At the r2SCAN level, orthorhombic sodium selenide (NaSe₃) (Imm2) shows a mass density of 4.038 g/cm3, a mean nearest-neighbour distance of 2.477 Å, an a of 3.638 Å, a length of lattice vector b of 7.429 Å, a unit-cell parameter c of 7.908 Å and a mean radius of the first coordination shell around the selenium site of 2.297 Å.
At the PBEsol level, α-dilithium oxide (uniaxially strained by +1% along [001]) shows a mass density of 2.042 g/cm3, a mean nearest-neighbour distance of 1.991 Å, a shortest Li nearest-neighbour distance of 1.991 Å, a maximum first-shell Li–neighbour separation r_max of 1.991 Å and a mean transverse normal strain of -0.088 %. Experimentally, unstrained Li2O (Fm-3m) has a density of 2 g/cm³ (293 K).
At the r2SCAN level, monoclinic Mg4 S4 Se1 Te1 Zn2 (Cm) shows a mass density of 3.285 g/cm3, a mean nearest-neighbour distance of 2.419 Å, an a of 7.070 Å, a length of lattice vector b of 12.10 Å, a unit-cell parameter c of 6.649 Å and a β (conventional cell) of 90.18 °.
At the r2SCAN level, trigonal thallium indium sulfide (Tl₇InS₄) (P3m1) shows a mass density of 7.511 g/cm3, a mean nearest-neighbour distance of 2.835 Å, an a of 8.277 Å, a unit-cell parameter c of 6.237 Å, an average bond length from In to its 3 closest atoms of 2.756 Å and an average bond length from Tl to its 3 closest atoms of 2.949 Å.
At the r2SCAN level, CsRbF2 (P4/mmm) shows a mass density of 4.891 g/cm3, a mean nearest-neighbour distance of 3.023 Å, an a of 3.523 Å, a unit-cell parameter c of 7.015 Å and an average of the 14 shortest interatomic distances from the F site of 3.249 Å.
According to PBEsol, orthorhombic zirconium(IV) fluoride (Fdd2) has a mass density of 3.629 g/cm3, a mean nearest-neighbour distance of 1.966 Å, an a of 9.545 Å, a length of lattice vector b of 10.59 Å and an average of the 6 shortest interatomic distances from the Zr site of 2.036 Å. As measured, ZrF4 (C2/c) has a density of 4.5 g/cm³.
At the r2SCAN+rVV10 level, trigonal Hf1 Nb1 Se2 Te2 (P3̄m1) shows a mass density of 7.229 g/cm3, a mean nearest-neighbour distance of 2.734 Å, an a of 3.720 Å, a unit-cell parameter c of 13.12 Å and an average of the 6 shortest interatomic distances from the Nb site of 2.805 Å.
At the r2SCAN level, trigonal lithium barium telluride (Li₂BaTe₂) (P3̄m1) shows a mass density of 4.290 g/cm3, a mean nearest-neighbour distance of 2.939 Å, an a of 4.776 Å, a unit-cell parameter c of 7.964 Å and an average of the 4 shortest interatomic distances from the Te site of 2.876 Å.
At the r2SCAN level, hexagonal Hf-Pt-Zn compound HfPtZn₄ (P6/mmm) shows a mass density of 11.63 g/cm3, a mean nearest-neighbour distance of 2.597 Å, an a of 4.299 Å, a unit-cell parameter c of 5.666 Å and an average of the 14 shortest interatomic distances from the Pt site of 2.824 Å.
According to r2SCAN, monoclinic Ba2 La2 O2 S1 Se2 (C2/m) has a mass density of 5.255 g/cm3, a mean nearest-neighbour distance of 2.546 Å, an a of 14.15 Å, a length of lattice vector b of 4.291 Å, a unit-cell parameter c of 9.758 Å and a β (conventional cell) of 124.3 °.
According to r2SCAN, W (Cccm) has a mass density of 18.70 g/cm3, a mean nearest-neighbour distance of 2.692 Å, an a of 2.748 Å, a length of lattice vector b of 5.141 Å, a unit-cell parameter c of 13.86 Å and an average of the 10 shortest interatomic distances from the W site of 2.803 Å. Experiment gives W (Im-3m) a density of 19.3 g/cm³ (bulk).
At the r2SCAN level, hexagonal Mg-Zn-Ga-Al compound Mg₃ZnGa₂Al₃ (P6̄2m) shows a mass density of 3.699 g/cm3, a mean nearest-neighbour distance of 2.663 Å, an a of 6.815 Å and an average of the 9 shortest interatomic distances from the Zn site of 2.663 Å.
According to r2SCAN, monoclinic Ti-Rh-Al compound TiRh₂Al₃ (Pm) has a mass density of 6.357 g/cm3, a mean nearest-neighbour distance of 2.551 Å, an a of 4.404 Å, a length of lattice vector b of 3.014 Å, a unit-cell parameter c of 6.853 Å and a β (conventional cell) of 106.1 °.
At the HSE06 level, Al4Se3STe2 (C2) shows a mass density of 4.045 g/cm3, a mean nearest-neighbour distance of 2.431 Å, an a of 6.423 Å, a length of lattice vector b of 13.25 Å, a unit-cell parameter c of 6.545 Å and a β (conventional cell) of 111.3 °.
At the r2SCAN level, c-trihafnium tetranitride (uniaxially strained by -1.5% along [110]) shows a mass density of 13.10 g/cm3, a mean nearest-neighbour distance of 2.182 Å, a shortest Hf nearest-neighbour distance of 2.182 Å, a maximum first-shell Hf–neighbour separation r_max of 2.485 Å and a mean transverse normal strain of 0.429 %. Experiment gives unstrained Hf3N4 (cubic (c-Hf3N4), I-43d) a density of 13.06 g/cm³.
At the r2SCAN level, tetragonal magnesium mercury oxide (MgHg₃O₄) (I4/mmm) shows a mass density of 10.54 g/cm3, a mean nearest-neighbour distance of 2.213 Å, an a of 4.561 Å, a unit-cell parameter c of 10.45 Å and an average of the 6 shortest interatomic distances from the Hg site of 2.483 Å.